Simulation summary

## CaCd2ZnTe4 (space group I-4)
GGA-PBEsol results
remark: without LO-TO splitting
highest-frequency Γ mode without LO–TO splitting: 204 1/cm